DFT results

Formula, Space group, Theory, Remark, Heat of formation [eV/atom]
BaCa₂S₃, P3̄m1, PET-OMat-S (machine-learned potential), -, -2.09
Na₂BiSbTe₄, C2/m, r2SCAN, doubtful: it includes the strain energy of another functional's geometry, -0.59
TaNbTe5, Pm, r2SCAN, doubtful: it includes the strain energy of another functional's geometry, -0.06
SnSiO4, R-3m, SevenNet-0+D3(BJ) (machine-learned potential), -, -1.85
Pb₃CdS₄, Pmmm, r2SCAN, -, -0.66
Pt₂BeGe, Fm3̄m, PBE, -, -0.29
Fe₆GaSn, P4/mmm, PBEsol, -, -0.04
K₃Na₃Bi₂, P6̄m2, PBEsol, -, -0.35
MgZnO₂, R3̄m, revPBE, doubtful: it includes the strain energy of another functional's geometry, -1.85
AgCuIn2, Pmm2, r2SCAN, -, 0.10
Cd₂In₂O₅, P3̄m1, PBE+D3(BJ), -, -1.28
TaNbCo₄, F4̄3m, PET-OMat-S (machine-learned potential), -, -0.19